Compound  Case  Theory  Remark  Result
amorphous mixed oxide of indium, gallium and zinc in the atomic proportions 4:2:3  In atom (bonded to 5 O; 2.60 Å from the defect) at an O vacancy holding two H (charge 0; as two H on metals; the missing O was bonded to 1 In, 1 Ga and 2 Zn; nearest metals Ga at 1.6 Å, Zn at 1.9 Å, In at 2.5 Å, Zn at 2.7 Å and Zn at 3.4 Å)  r2SCAN  such values missed their lab check, which had only other elements; a learned potential made the glass  ¹¹⁵In quadrupolar coupling constant C_Q 157 MHz; quadrupolar asymmetry parameter ηQ 0.18
amorphous mixed oxide of indium, gallium and zinc in the atomic proportions 3:1:1  In atom (bonded to 5 O and 1 H; to 5 O without the defect; 2.29 Å from the defect) at interstitial H (charge -1; as H on metal; nearest metals Zn at 1.6 Å, In at 1.9 Å, In at 2.3 Å, Zn at 3.0 Å and Zn at 3.5 Å)  HSE06 on r2SCAN geometries  such values missed their lab check, which had only other elements; a learned potential made the glass; usually not the lowest form at this charge  ¹¹⁵In quadrupolar coupling constant C_Q -192 MHz
amorphous In-Zn-O with In:Zn = 2:1  In atom (bonded to 6 O; 3.84 Å from the defect) at interstitial H (charge +1; as a hydroxyl; nearest metals Zn at 2.3 Å, In at 2.6 Å, In at 2.7 Å, In at 2.7 Å and In at 2.8 Å)  r2SCAN  such values missed their lab check, which had only other elements; a learned potential made the glass; the structure isn't a minimum in HSE06  ¹¹⁵In quadrupolar coupling constant C_Q -176 MHz; quadrupolar asymmetry parameter ηQ 0.68
amorphous mixed oxide of indium, gallium and zinc in the atomic proportions 2:1:3  In atom (bonded to 6 O; 3.34 Å from the defect) at an O vacancy holding two H (charge +2; as one H on metal and a hydroxyl; the missing O was bonded to 3 In and 1 Zn; nearest metals In at 2.1 Å, In at 2.1 Å, Zn at 2.5 Å, In at 2.6 Å and Zn at 3.2 Å)  r2SCAN  such values missed their lab check, which had only other elements; a learned potential made the glass  ¹¹⁵In quadrupolar coupling constant C_Q -102 MHz; quadrupolar asymmetry parameter ηQ 0.89
amorphous In-Ga-Zn oxide (In:Ga:Zn = 10:1:1)  In atom (bonded to 4 O at 2.03 to 2.12 Å), defect-free, quenched sample 6  r2SCAN  such values missed their lab check, which had only other elements; a learned potential made the glass  ¹¹⁵In quadrupolar coupling constant C_Q -232 MHz; quadrupolar asymmetry parameter ηQ 0.58
amorphous In-Zn-O with In:Zn = 1:1  In atom (with a share of the trapped electrons; neighbours O at 2.16, 2.26, 2.27, 2.29 and 2.29 Å; nearest metal Zn at 3.13 Å; 1.96 Å from the defect) at an O vacancy (charge 0; the missing O was bonded to 3 In; nearest metals In at 2.0 Å, In at 2.3 Å, In at 2.6 Å, Zn at 3.2 Å and Zn at 3.3 Å)  LAK on r2SCAN geometries  such values missed their lab check, which had only other elements; a learned potential made the glass; it may ionize in a larger cell  ¹¹⁵In quadrupolar coupling constant C_Q -99 MHz; quadrupolar asymmetry parameter ηQ 0.21
amorphous In₂O₃ (a-In₂O₃)  In atom (bonded to 4 O; to 5 O without the defect; 3.61 Å from the defect) at an O vacancy holding one H (charge -1; as H on metal; the missing O was bonded to 3 In; nearest metals In at 1.7 Å, In at 1.9 Å, In at 2.2 Å, In at 3.3 Å and In at 3.7 Å)  LAK on r2SCAN geometries  such values missed their lab check, which had only other elements; a learned potential made the glass; the structure isn't a minimum in HSE06; it may ionize in a larger cell; metals trap two of the electrons, and in HSE06 such forms are almost never as stable as charge +1  ¹¹⁵In quadrupolar coupling constant C_Q -321 MHz
amorphous In-Zn oxide (In:Zn = 5:1)  In atom (with a share of the trapped electrons; neighbours O at 2.19, 2.25, 2.26 and 2.29 Å; nearest metal In at 2.95 Å; 4.56 Å from the defect) at an O vacancy holding one H (charge -1; as H on metal; the missing O was bonded to 3 In; nearest metals In at 1.8 Å, In at 2.1 Å, In at 2.4 Å, In at 3.4 Å and In at 3.6 Å)  LAK on r2SCAN geometries  such values missed their lab check, which had only other elements; a learned potential made the glass; it may ionize in a larger cell; metals trap two of the electrons, and in HSE06 such forms are almost never as stable as charge +1  ¹¹⁵In quadrupolar coupling constant C_Q -232 MHz; quadrupolar asymmetry parameter ηQ 0.20
amorphous mixed oxide of indium, gallium and zinc in the atomic proportions 1:3:6  In atom (bonded to 5 O; 3.53 Å from the defect) at an O vacancy holding two H (charge 0; as two H on metals; the missing O was bonded to 4 Zn; nearest metals Zn at 1.8 Å, Zn at 2.1 Å, Zn at 2.4 Å, Zn at 2.8 Å and Ga at 3.4 Å)  HSE06 on r2SCAN geometries  such values missed their lab check, which had only other elements; a learned potential made the glass; the sign means little, as η is near 1  ¹¹⁵In quadrupolar coupling constant C_Q -194 MHz
amorphous In-Ga-O with In:Ga = 2:1  In atom (bonded to 6 O at 2.10 to 2.30 Å), defect-free, quenched sample 6  r2SCAN  such values missed their lab check, which had only other elements; a learned potential made the glass  ¹¹⁵In quadrupolar coupling constant C_Q 178 MHz; quadrupolar asymmetry parameter ηQ 0.19
amorphous In-Ga-O with In:Ga = 3:1  In atom (bonded to 5 O; 2.66 Å from the defect) at an O vacancy holding two H (charge +2; as one H on metal and a hydroxyl; the missing O was bonded to 3 In and 1 Ga; nearest metals In at 2.1 Å, Ga at 2.2 Å, In at 2.2 Å, In at 2.5 Å and In at 3.4 Å)  HSE06 on r2SCAN geometries  such values missed their lab check, which had only other elements; a learned potential made the glass  ¹¹⁵In quadrupolar coupling constant C_Q 300 MHz
amorphous mixed oxide of indium, gallium and zinc in the atomic proportions 4:1:1  In atom (neighbours O at 2.04, 2.09, 2.15 and 2.16 Å; H at 1.86 Å; nearest metal Ga at 3.15 Å; 1.86 Å from the defect) at interstitial H (charge -1; as H on metal; nearest metals In at 1.9 Å, In at 2.0 Å, In at 2.7 Å, In at 2.9 Å and In at 3.5 Å)  LAK on r2SCAN geometries  such values missed their lab check, which had only other elements; a learned potential made the glass; usually not the lowest form at this charge  ¹¹⁵In quadrupolar coupling constant C_Q 242 MHz; quadrupolar asymmetry parameter ηQ 0.10
amorphous mixed oxide of indium, gallium and zinc in the atomic proportions 3:2:1  In atom (bonded to 6 O at 2.09 to 2.37 Å), defect-free, quenched sample 8  r2SCAN  such values missed their lab check, which had only other elements; a learned potential made the glass  ¹¹⁵In quadrupolar coupling constant C_Q -133 MHz; quadrupolar asymmetry parameter ηQ 0.85
amorphous mixed oxide of indium, gallium and zinc in the atomic proportions 1:3:2  In atom (bonded to 5 O; to 6 O without the defect; 2.15 Å from the defect) at an O vacancy (charge +2; the missing O was bonded to 1 In, 2 Ga and 1 Zn; nearest metals In at 2.1 Å, Zn at 2.3 Å, Ga at 2.4 Å, Ga at 2.4 Å and In at 2.8 Å)  r2SCAN  such values missed their lab check, which had only other elements; a learned potential made the glass  ¹¹⁵In quadrupolar coupling constant C_Q 229 MHz; quadrupolar asymmetry parameter ηQ 0.38
amorphous mixed oxide of indium, gallium and zinc in the atomic proportions 1:4:1  In atom (bonded to 5 O; to 4 O without the defect; 2.12 Å from the defect) at an O vacancy (charge +2; the missing O was bonded to 1 In and 2 Ga; nearest metals Ga at 2.1 Å, In at 2.1 Å, Ga at 2.6 Å, Ga at 3.0 Å and In at 3.5 Å)  r2SCAN  such values missed their lab check, which had only other elements; a learned potential made the glass  ¹¹⁵In quadrupolar coupling constant C_Q 110 MHz; quadrupolar asymmetry parameter ηQ 0.59
amorphous mixed oxide of indium, gallium and zinc in the atomic proportions 5:1:6  In atom (bonded to 5 O; 2.68 Å from the defect) at two interstitial H from a split H2 (charge 0; as one H on metal and a hydroxyl; the metals nearest to either H are Zn at 1.7 Å, Zn at 1.8 Å, In at 2.7 Å, Zn at 2.7 Å and Zn at 2.7 Å)  r2SCAN  such values missed their lab check, which had only other elements; a learned potential made the glass  ¹¹⁵In quadrupolar coupling constant C_Q -186 MHz; quadrupolar asymmetry parameter ηQ 0.68
amorphous In-Zn-O with In:Zn = 1:5  In atom (with a share of the trapped electrons; neighbours O at 2.17, 2.17, 2.22 and 2.32 Å; nearest metal Zn at 2.74 Å; 2.77 Å from the defect) at interstitial H (charge -1; as a hydroxyl; nearest metals Zn at 2.4 Å, Zn at 2.5 Å, Zn at 2.7 Å, Zn at 2.8 Å and In at 2.8 Å)  HSE06 on r2SCAN geometries  such values missed their lab check, which had only other elements; a learned potential made the glass; it may ionize in a larger cell; metals trap two of the electrons, and in HSE06 such forms are almost never as stable as charge +1; includes a lasting rearrangement of the glass  ¹¹⁵In quadrupolar coupling constant C_Q 153 MHz; quadrupolar asymmetry parameter ηQ 0.74
amorphous mixed oxide of indium, gallium and zinc in the atomic proportions 5:1:3  In atom (bonded to 6 O at 2.11 to 2.51 Å), defect-free, quenched sample 6  HSE06 on r2SCAN geometries  such values missed their lab check, which had only other elements; a learned potential made the glass; the sign means little, as η is near 1  ¹¹⁵In quadrupolar coupling constant C_Q 208 MHz
amorphous In-Ga-O with In:Ga = 1:2  In atom (bonded to 7 O; 3.54 Å from the defect) at an O vacancy holding one H (charge -1; as H on metal; the missing O was bonded to 2 Ga; nearest metals Ga at 1.4 Å, Ga at 1.7 Å, Ga at 2.6 Å, In at 2.9 Å and In at 3.5 Å)  HSE06 on r2SCAN geometries  such values missed their lab check, which had only other elements; a learned potential made the glass; metals trap two of the electrons, and in HSE06 such forms are almost never as stable as charge +1  ¹¹⁵In quadrupolar coupling constant C_Q -76 MHz
amorphous In-Zn-O with In:Zn = 1:2  In atom (bonded to 6 O at 2.15 to 2.27 Å), defect-free, quenched sample 7  r2SCAN  such values missed their lab check, which had only other elements; a learned potential made the glass  ¹¹⁵In quadrupolar coupling constant C_Q 88 MHz; quadrupolar asymmetry parameter ηQ 0.40
amorphous mixed oxide of indium, gallium and zinc in the atomic proportions 2:1:2  In atom (bonded to 5 O; to 6 O without the defect; 2.61 Å from the defect) at an O vacancy (charge +2; the missing O was bonded to 3 In and 1 Zn; nearest metals Zn at 2.0 Å, In at 2.2 Å, In at 2.6 Å, Zn at 2.8 Å and In at 3.2 Å)  HSE06 on r2SCAN geometries  such values missed their lab check, which had only other elements; a learned potential made the glass  ¹¹⁵In quadrupolar coupling constant C_Q -265 MHz
amorphous mixed oxide of indium, gallium and zinc in the atomic proportions 2:3:1  In atom (bonded to 4 O at 2.02 to 2.08 Å), defect-free, quenched sample 7  HSE06 on r2SCAN geometries  such values missed their lab check, which had only other elements; a learned potential made the glass; the sign means little, as η is near 1  ¹¹⁵In quadrupolar coupling constant C_Q -122 MHz
amorphous In-Zn-O with In:Zn = 1:3  In atom (bonded to 5 O; to 6 O without the defect; 2.66 Å from the defect) at interstitial H (charge -1; as a hydroxyl; nearest metals Zn at 2.5 Å, In at 2.5 Å, Zn at 2.6 Å, In at 2.7 Å and Zn at 2.7 Å)  HSE06 on r2SCAN geometries  such values missed their lab check, which had only other elements; a learned potential made the glass; it may ionize in a larger cell; metals trap two of the electrons, and in HSE06 such forms are almost never as stable as charge +1  ¹¹⁵In quadrupolar coupling constant C_Q -290 MHz
amorphous In-Ga-O with In:Ga = 1:1  In atom (bonded to 5 O; 3.58 Å from the defect) at interstitial H (charge +1; as a hydroxyl; nearest metals Ga at 2.5 Å, In at 2.7 Å, In at 2.7 Å, Ga at 2.8 Å and In at 3.1 Å)  r2SCAN  such values missed their lab check, which had only other elements; a learned potential made the glass  ¹¹⁵In quadrupolar coupling constant C_Q 312 MHz; quadrupolar asymmetry parameter ηQ 0.45